Computed values

With DFT (PBEsol), we obtain for CuPt-ordered InGaSb2 (P = 1 GPa) a relative volume variation of -2.047 %. Calculations on KLiTe2 [P63/mmc] (P = 6 GPa) with DFT (PBEsol) yield a relative volume variation of -19.74 %. With DFT (PBE), we obtain for Pb2GaVO6 [P4/mmm] (P = 4 GPa) a relative volume variation of -2.384 %. Calculations on Rb3Na2Br5 [I4/mmm] (P = 6 GPa) with DFT (PBE) yield a relative volume variation of -22.66 %. With DFT (PBEsol), we obtain for Pd2TeSe [P-6m2] (P = 3 GPa) a relative volume variation of -3.706 %. With DFT (PBE), we obtain for Al2PAs [R3m] (P = 1.5 GPa) a relative volume variation of -1.913 %. Calculations on SbTe3 [R3m] (P = 2 GPa) with DFT (PBEsol) yield a relative volume variation of -3.830 %. With rev-vdW-DF2, we obtain for CrPC [R-3m] (at 2 GPa) a relative volume variation of -2.276 %. With DFT (PBE), we obtain for ZnSiN2 [P3m1] (at 3 GPa) a relative volume variation of -1.700 %. With DFT (PBEsol), we obtain for hexagonal WO3 [P6/mmm] (at 20 GPa) a relative volume variation of -8.951 %. With rev-vdW-DF2, we obtain for Ge2SbAlTe5 [P3m1] (P = 1.5 GPa) a relative volume variation of -3.352 %. With DFT (PBE), we obtain for ZrTaCSi [R3m] (P = 6 GPa) a relative volume variation of -3.189 %. Calculations on In2GaAlP4 [R3m] (at 1 GPa) with DFT (r2SCAN) yield a relative volume variation of -1.253 %. With DFT (PBE), we obtain for Ti2CS [P63/mmc] (P = 2 GPa) a relative volume variation of -1.089 %. Calculations on CuAu-I-type MnNi (P = 9 GPa) with DFT (PBE) (remark: doubtful: the run may have ended in a false, metastable or unconverged electronic or spin state) yield a relative volume variation of -5.306 %. Calculations on MgTiO3 [P4mm] (P = 5 GPa) with DFT (LDA) yield a relative volume variation of -5.426 %.